Calculated properties

Formula & Space group & System & Method & Remark & Total magnetic moment per atom [μB per atom] \\
\hline
MnS & Fm-3m & (001) surface, 14.9 Å film & LDA (VWN) & not the ground state & 2.0 \\
FeCoB & Fmmm & (110) surface, 3.5 Å film & DFT-LDA & - & 1.1 \\
Fe$_3$Co$_2$ & No. 166 & (0001) surface, thickness t = 4.1 Å & DFT-LDA & - & 2.3 \\
InGaCuO$_4$ & No. 160 & - & GGA-PBEsol & - & 0.1 \\
NaNdS2 & R-3m & (11-20) surface, 4.1 Å film & r2SCAN meta-GGA & - & 0.8 \\
Ce2O2Te & I4/mmm & - & HSEsol & - & 0.4 \\
ilmenite NiTiO3 & R-3 & (0001) surface, 13.6 Å film & GGA-PBE & not the ground state & 0.4 \\
Co3ZnF8 & P2/m & - & GGA-PBEsol & - & 0.8 \\
AlB$_2$ & - & slab cut parallel to the (10-11) plane, thickness ≈ 12 Å, Mn substituted for the outermost Al & GGA-PBE & - & 0.3 \\
NbFeZn$_2$ & No. 123 & - & GGA-PBE & - & 0.6 \\
L10 PdNi & P4/mmm & - & r2SCAN meta-GGA & - & 0.6 \\
GdN & Fm-3m & (110) surface, 7.0 Å film & GGA-PBEsol & - & 3.5 \\
FeCu & No. 123 & (110) surface, thickness t = 7.0 Å & GGA-PBE & - & 1.4 \\
NiPt & No. 166 & (10-10) surface, thickness t = 3.9 Å & GGA-PBEsol & - & 0.5 \\
MnCoNi & P3m1 & (11-20) surface, 4.9 Å film & GGA-PBEsol & doubtful & 0.6 \\
Fe2CoPt2Mn2Ni & C2/m & - & GGA-PBE & - & 1.9 \\